Simulation summary

At the optB88-vdW//rev-vdW-DF2 level, the reaction Ru(C6H6)(chd)* → Ru(cyclo[CH2CHCHCHCHCH])(C6H6)* + H* on Ru(10-15) precovered with 1.2 chd per nm² (1.69 nm² cell, chd: 1,3-cyclohexadiene) (remark: the same calculation in rev-vdW-DF2 missed its lab check on clean surfaces' barriers; DFT didn't follow the whole path; the clean surface's value is doubtful) shows a TS energy shift, covered minus clean surface, gas-referenced of 0.63 eV.